We ran r2SCAN meta-GGA on triclinic Zn2Cu3Ni2 in P-1 and found that its R(450 nm) is 58 %, its R(550 nm) is 60 %, its R(633 nm) is 63 % and its R(650 nm) is 63 %.

We ran r2SCAN meta-GGA on rhombohedral AlTi2C in R-3m and found that its R(450 nm) is 50 %, its R(550 nm) is 51 %, its R(633 nm) is 51 % and its R(650 nm) is 51 %.

When orthorhombic Zn2Pd8Se in Immm is calculated with r2SCAN meta-GGA, the R(450 nm) is 53 %, the R(550 nm) is 59 %, the R(633 nm) is 59 % and the R(650 nm) is 59 %.

When Ti6NbIr5 in Immm is calculated with r2SCAN meta-GGA, the R(450 nm) is 53 %, the R(550 nm) is 62 %, the R(633 nm) is 62 % and the R(650 nm) is 62 %.

When CrCoH in Pmma is calculated with r2SCAN meta-GGA, the R(450 nm) is 61 %, the R(550 nm) is 60 %, the R(633 nm) is 60 % and the R(650 nm) is 60 %.

We ran r2SCAN meta-GGA on monoclinic Ir2Sc5 in C2/c and found that its R(450 nm) is 39 %, its R(550 nm) is 47 %, its R(633 nm) is 50 % and its R(650 nm) is 50 %.

When monoclinic AuTe2F in Cm is calculated with r2SCAN+rVV10, the R(450 nm) is 47 %, the R(550 nm) is 46 %, the R(633 nm) is 43 % and the R(650 nm) is 43 %.

When rhombohedral BiLa4Te3 in R-3m is calculated with r2SCAN+rVV10, the R(450 nm) is 26 %, the R(550 nm) is 24 %, the R(633 nm) is 26 % and the R(650 nm) is 25 %.

We ran r2SCAN meta-GGA on Pd2CuSn in Pmma and found that its R(450 nm) is 54 %, its R(550 nm) is 62 %, its R(633 nm) is 65 % and its R(650 nm) is 64 %.

When orthorhombic ordered Mg1.5Zn4.5Ga in Immm is calculated with r2SCAN meta-GGA, the R(450 nm) is 80 %, the R(550 nm) is 80 %, the R(633 nm) is 77 % and the R(650 nm) is 77 %.

We ran r2SCAN meta-GGA on orthorhombic AlZn2Y2 in Immm and found that its R(450 nm) is 47 %, its R(550 nm) is 56 %, its R(633 nm) is 61 % and its R(650 nm) is 61 %.

We ran r2SCAN meta-GGA on Nb12InGa3 in Pmmm and found that its R(450 nm) is 54 %, its R(550 nm) is 58 %, its R(633 nm) is 60 % and its R(650 nm) is 60 %.